Computed values

[PBEsol+SOC] Fe4IrCoSi2 (P-4m2, no. 115): calculated band gap = 0.00 eV
[B3PW91] ordered In0.6Al0.4P0.8As0.2 (Imm2, no. 44): calculated band gap = 2.28 eV
[DFT (PBEsol)] ordered Ta0.75Nb0.25Ru (I4/mmm, no. 139), -0.8% uniaxial strain along [110]: calculated band gap = 0.00 eV
[hybrid DFT (HSE06)] wurtzite GeC (P63mc): calculated band gap = 3.27 eV
[hybrid DFT (HSE06)] Ti2IrGa3 (R-3m, no. 166), on the lattice of Hf2IrGa3: calculated band gap = 0.00 eV
[vdW-DF-cx] PtCu3Al (Imm2, no. 44): calculated band gap = 0.00 eV
[DFT (r2SCAN)] Sc6CoNi (Cmmm): calculated band gap = 0.00 eV
[hybrid DFT (HSE06)] Cd2TaN3 (C2/m, no. 12), +2.4% uniaxial strain along [100]: calculated band gap = 2.19 eV
[vdW-DF3-opt2] V3In (P6_3/mmc, no. 194): calculated band gap = 0.00 eV; vs measured: V3In (A15, Pm-3n): band gap = 0 eV (a metal, no gap)
[DFT (r2SCAN)] IrO3 (R-3c, no. 167), +1% biaxial strain in the (11-20) plane: calculated band gap = 0.00 eV
[DFT (r2SCAN)] LiCoC4O4 (P-43m, no. 215), at 8 GPa: calculated band gap = 4.60 eV
[HSE06+D3] Mg2CdSn3O6 (Cm, no. 8), +4.5% shear strain between [100] and [010]: calculated band gap = 2.48 eV
[LAK] Ti2Ta2Nb2C3 (C2/m), +0.75% biaxial strain in the (001) plane: calculated band gap = 0.00 eV
[GLLB-SC] C16H4F6P2Se2 (P-1), at 6 GPa: calculated band gap = 1.31 eV
[hybrid DFT (HSE06)] ordered CdAl1.5Ga0.5Te4 (C2, no. 5): calculated band gap = 2.41 eV
[DFT (LDA)] ordered TlGaSe0.25S0.25Te1.5 (Pm, no. 6): calculated band gap = 0.00 eV